Computed values

At the r2SCAN level, the N–Mg complex (N_C–Mg_Si) in 4H-SiC (lowest-energy structure taken separately for each charge) (remark: not checked against measurements) shows a lowest principal value of the elastic dipole tensor for q = +1, E_F = E_VBM (positive = expansive) of -0.8 eV, an intermediate principal value of the elastic dipole tensor (positive = expansive) for charge state +1, Fermi level at the VBM of 5.3 eV and a highest principal component of the elastic dipole tensor, P_max (charge state +1, Fermi level at the valence band maximum, positive for expansion of the host) of 13.7 eV.
According to r2SCAN + Boltzmann transport, orthorhombic HfAu₃ in #59 (a < b setting) (remark: this method missed its lab check) has an EMFP at 295 K, ∥ a (ρλ product / phonon-limited resistivity) of 7.47 nm, a λ_b at 295 K, electron mean free path from (ρλ)_b/ρ_ph,b of 6.53 nm, a phonon-limited electron mean free path at 295 K along the c axis, calculated as ρλ divided by the phonon-limited resistivity of 6.45 nm, an a-axis electron mean free path at 295 K (current-weighted average) of 7.92 nm, an electron mean free path along [010], weighted by contribution to the current, at 295 K of 7.31 nm and a current-weighted electron MFP along c at 295 K of 6.88 nm.
At the r2SCAN+rVV10//rev-vdW-DF2 level, the reaction Al(CH3)2Cl* → Al(CH3)Cl* + CH3* on Al-terminated Al3Ti(110) precovered with 15.0 F per nm² (1.4 nm² cell) (remark: the same calculation in rev-vdW-DF2 missed its lab check on clean surfaces' barriers; the layer has a lower arrangement that the search missed; the barrier may be too high, as the path starts above the reactants' lowest state; the surface itself rearranges; the layer rearranges into a higher form than its reference, and a lower one may exist; may include a further rebuilding of the surface) shows a transition-state energy relative to the gas-phase reactant of 0.27 eV.
At the r2SCAN level, As at the Mg position (As_Mg) in MgO (charge-neutral, 1 unpaired spin) shows a distance of the arsenic atom from its nominal lattice position of 0.00 Å.
According to r2SCAN, an O atom (bonded to 1 In and 3 Zn; 3.26 Å from the defect) at interstitial H (charge -1; as H on metal; nearest metals Zn at 1.6 Å, In at 2.6 Å, Zn at 2.7 Å, Ga at 3.1 Å and Zn at 3.1 Å) in amorphous indium gallium zinc oxide with an atomic ratio of In:Ga:Zn = 5:1:6 (remark: not checked against measurements; a learned potential made the glass; usually not the lowest form at this charge; includes a lasting rearrangement of the glass; without the cell's charged background, about 0.2 eV higher per unit of positive charge; with the core hole its sign may differ) has an O 1s binding energy shift in the initial-state approximation, relative to the O mean in the pristine film of -0.18 eV and an O 1s BE shift (initial state only, same atom, defective minus pristine) of -0.10 eV.
At the r2SCAN+rVV10 level, the etch step (*Si)SnF3 → *SiF + SnF2(g) (SnF2 leaving; once the site has reacted with 2 F2; Sn in place of the reacting Si atom) on Si(100)-2×1 with the dangling bond of every dimer atom saturated by one F (1.18 nm² slab model) (remark: may include the relief of strain in an etched pit) shows a ZPVE correction to the reaction energy with the products desorbed and separated of -0.03 eV.
At the harmonic transition-state theory on r2SCAN+rVV10//rev-vdW-DF2 level, the reaction Hf(NH3)CpCl2* → Hf(NH2)CpCl2* + H* on Hf/N-terminated HfN(100) (remark: the same calculation in rev-vdW-DF2 missed its lab check on barriers; the barrier may be too low, as DFT didn't follow the whole path) shows a 200 °C forward rate constant, log10(k/s⁻¹) of 7.7, a 300 °C forward rate constant, log10(k/s⁻¹) of 8.7, a 400 °C forward rate constant, log10(k/s⁻¹) of 9.3 and a log10(k_rev/s⁻¹) at 300 °C, per site at unit coverages of -10.8.
According to r2SCAN, substitutional N on an O site near the amorphous HfO₂/amorphous In₃GaZn₂O₈ interface (6.4 Å from interface 1 in a-In₃GaZn₂O₈, coordinated by 1 Ga, 2 In and 1 Zn) (remark: one site in one model; one charge is only metastable; the glass itself may hold the carrier; includes a wider rearrangement of the stack; the same calculation in HSE06 missed its lab check) has an E_t − E_v (+2/+1), a-In₃GaZn₂O₈ of 1.44 eV.
According to rev-vdW-DF2//r2SCAN+rVV10, the reaction In(NH2)* + F* + NH3(g) → In(NH2)2* + HF(g) at a top In atom (originally bonded to 3 O and 3 F) on F-covered bixbyite In₂O₃(111) with 3.4 F atoms per nm² (A = 1.78 nm² per surface cell) (remark: not checked against measurements) has a ligand-uptake reaction energy of 0.73 eV.
According to r2SCAN, an O atom (bonded to 1 In and 3 Zn; 3.10 Å from the defect) at interstitial H (charge +1; as a hydroxyl; nearest metals Zn at 2.4 Å, Zn at 2.4 Å, Zn at 2.5 Å, Zn at 2.8 Å and Zn at 2.8 Å) in indium zinc oxide (amorphous, 1 In per 5 Zn) (remark: such values missed their lab check; a learned potential made the glass) has a ¹⁷O quadrupole coupling constant (C_Q) of 1.43 MHz and an EFG asymmetry parameter η of 0.52.
At the r2SCAN+rVV10 level, the reaction O-H* + Cu(hfac)2 → O-Cu(hfac)* + Hhfac (first ligand exchange) on hydroxylated alpha-Al₂O₃ (0001) surface with 15.3 bridging OH groups per square nanometre (lateral cell area of 1.37 nm²) shows a formed Cu-O bond length in the final state (FS) of 1.87 Å.
According to r2SCAN, the Mg–F complex (Mg_Si–F_O) in alpha-quartz SiO₂ in #154 (overall spin moment 1 μB when the defect charge is 0, 0 μB when it is -1) (remark: the carrier changes its orbital on the way; such barriers missed their lab check, and real ones can be far lower) has a Marcus activation energy for hole capture by the defect in charge state -1 of 0.06 eV.
According to PBEsol, O diffusion along the Σ17 (530)[001] symmetric tilt grain boundary in bcc Mo (remark: the same calculation in r2SCAN missed its lab check) has a Q = E_f + E_m along [001] (E_f = 0 if no defect must form) of 1.13 eV and a Q = E_f + E_m along [3-50] (E_f = 0 if no defect must form) of 1.31 eV.
According to r2SCAN+rVV10, the m-HfO₂(-111)-supported Nb_3 cluster (bare support) (energetically best arrangement flat on the substrate) has a minimum Nb-Nb interatomic distance in the cluster of 2.34 Å, a distance to the nearest surface O atom of 2.17 Å, a q_B(cluster) of 0.97 e, a net spin magnetisation of the cluster by Hirshfeld partitioning of 0.9 μB and a cluster/support interaction energy with the isolated cluster kept at its adsorbed geometry (positive for attraction) of 7.02 eV.
At the r2SCAN level, F bound to the N vacancy in tetragonal Ta₄N₅ in #87 (lowest-energy V_N site, F coordination: 4 Ta + 12 N, incl. E_f(V_N), μ_F from F₂(g), μ_N from pure N) (remark: not checked against measurements) shows a dissolution energy neglecting zero-point vibrations of -0.33 eV and an E_sol (with ZPE) of -0.32 eV.
According to r2SCAN ΔSCF on r2SCAN+rVV10 geometries, a Cl atom (in Cl4W; bonded to W, and to Rh of the surface; one of 3 alike) of the adsorbed product of the step WCl5 → WCl4* + Cl* on clean Rh(111) surface (θ = 1.01 nm⁻²) (remark: its lab check passed, but had no case like this; the product may have lower forms) has a Cl 2p3/2 core-level binding energy relative to E_F (calibrated against one experimental peak) of 198.67 eV.